First-principles data

C20H14BN (P21); r2SCAN+rVV10; mean Bader basin volume V_Bader of C 11.2 Å^3; mean Bader basin volume V_Bader of H 6.4 Å^3; mean Bader basin volume V_Bader of B 2.8 Å^3; mean Bader basin volume V_Bader of N 12.5 Å^3